First-principles data

Crystal  Space group  Method  Arithmetic mean of the Voigt and Reuss shear moduli [GPa]  Modulus of elasticity (Hill average) [GPa]  Elastic constant C$_{11}$ [GPa]  Elastic constant C$_{12}$ [GPa]  Elastic constant C$_{13}$ [GPa]  Elastic constant C$_{33}$ [GPa]
LaNiRuSn2  P4/nmm  PET-OMat-S (machine-learned potential)  31.48  85.30  148.3  70.82  77.45  132.3